{"formula": "aqueous Si-N scission with H3PO4 as the etching species (SiF3-NHCH3 cluster for SiCN)", "case": "3 further explicit waters, etchant at 1 mol/L, associative path", "xc": "ωB97M-V/SMD//B3LYP-D4", "remark": "this method missed its lab check", "relative electronic energy of the H-transfer transition state TS4 (separated reactants as zero) [kJ/mol]": -136.1, "electronic energy ΔE of the fourth reaction intermediate (adduct) referenced to infinitely separated reactants [kJ/mol]": -136.6, "ΔE_elec(separated reactants → TS5, Si–N bond breaking) [kJ/mol]": -63.1, "electronic energy ΔE of the product complex referenced to the free reactants [kJ/mol]": -171.2}
{"formula": "aqueous etching of the Ge-Ge bond of a corner Ge(OH)-Ge on a ten-atom germanium cage capped with H (a cluster model of a (111) germanium face) by HF2⁻", "case": "3 further explicit waters, etchant at 1 mol/L, associative path", "xc": "ωB97M-V/SMD//B3LYP-D4", "remark": "this method missed its lab check", "relative electronic energy of the H-transfer transition state TS4 (separated reactants as zero) [kJ/mol]": 78.4, "electronic energy ΔE of the product complex referenced to the free reactants [kJ/mol]": -36.1}
{"formula": "Si–N bond-breaking reaction between H3PO4 and Si(NH2)2(OH)-NHSiH3 (silicon nitride in the cluster approximation) under aqueous conditions", "case": "1 further explicit water, etchant at 1 mol/L, associative path", "xc": "ωB97M-V/SMD//B3LYP-D4", "remark": "this method missed its lab check; no saddle was found, so a constrained structure stands in for it", "electronic energy of the fourth transition state (Si–N bond breaking) with respect to the isolated reactants [kJ/mol]": -100.9}